{"formula": "a-SiO2 slab with 4.1 surface OH per nm²", "case": "TaCl5 adsorbed on a full inhibitor layer of (dimethylamino)trimethylsilane (bound by SiMe3(NMe2) + H* → SiC3H9* + C2H7N; 2.8 per nm²), 1.45 nm² surface unit cell", "xc": "transition-state theory on HSE06-D3(BJ)//r2SCAN+rVV10", "remark": "not checked against measurements; one patch of a glass that a learned potential made; the slab has a lower form; with estimated vibrations", "log10 of the rate constant of molecular desorption in s⁻¹ (250 °C)": 11.4, "log10 of the rate constant of molecular desorption in s⁻¹ (400 °C)": 12.6}